Calculated properties

[HISS] m-hafnium(IV) oxide, As substituting for Hf, μ_tot(q = 0) = 1 μB, μ_tot(q = -1) = 0 μB (remark: one charge is never the lowest (negative U); the host also self-traps holes; such values missed their lab check): full width at half maximum of the emission band at 0 K for hole capture at charge -1 = 0.50 eV